Computed values

PBEsol gives Mo$_{2}$PtAu (space group No. 65) a bulk modulus of 272 GPa.
r²SCAN gives Ga2Al2AsSb3 (space group P3m1) (+2% biaxial strain in the (11-20) plane) (remark: without LO-TO splitting) a highest Γ-point phonon frequency of 320 1/cm.
HSE06+BSE gives Na$_{4}$H$_{2}$O$_{2}$BrCl (space group No. 6) a binding energy of the lowest Q = 0 exciton of 0.832 eV, an E$_{X}$ (lowest bright state) of 4.193 eV and a refractive index at 589 nm including excitonic effects of 1.773.
HSE06 predicts that CdIn$_{2}$SnN$_{4}$ (space group No. 121) (in the CdIn$_{2}$GeN$_{4}$ lattice) has a calculated band gap E$_{g}$ of 0.8 eV.
MS1 gives ZrFe$_{3}$Co$_{2}$ (space group No. 44) a formation enthalpy of -0.2 eV/atom.
r²SCAN gives FrPdS$_{2}$ (space group No. 63) a mean density of states in a window of roughly ±0.2 eV centred on E$_{F}$ of 0.727 states/eV per atom.
PET-OMAD-S+D3(BJ) (machine-learned potential) predicts that alpha-PbO2 (space group Pbcn) (+1% uniaxial strain along [100]) has an elastic strain energy of 0.375 meV atom⁻¹ and a uniaxial stress (tension positive) of 0.920 GPa.
PBEsol gives HfZrW$_{2}$Ge$_{2}$ (space group No. 107) (in the HfZrV$_{2}$Ge$_{2}$ lattice) a calculated band gap E$_{g}$ of 0.0 eV.
PBEsol predicts that Ca$_{2}$Pd$_{3}$In (space group No. 166) has a second-order elastic constant C$_{33}$ of 173.3 GPa, a second-order elastic constant C$_{44}$ of 27.45 GPa, an isotropic Poisson ratio (VRH) of 0.322, a polycrystalline longitudinal elastic wave velocity v$_{l}$ of 4.436 km s⁻¹, a polycrystalline shear wave velocity of 2.274 km s⁻¹ and a θ$_{D}$^el of 280.6 K.
r²SCAN predicts that CdZnS2 (space group P-4m2) (-0.8% uniaxial strain along [001]) has an elastic strain energy of 0.231 meV atom⁻¹ and a uniaxial stress (tension positive) of -0.326 GPa.
r²SCAN predicts that ZnPbAs$_{2}$ (space group No. 122) (under 2 GPa) has a mean density of states in a window of roughly ±0.2 eV centred on E$_{F}$ of 0.024 states/eV per atom.
r2SCAN+SOC gives LaAuGa (space group No. 44) a mean atomic volume of 23 Å³ per atom.